Computed values

* orthorhombic FrNa2P (No. 59): TM computed gap between filled and empty levels 0.066 eV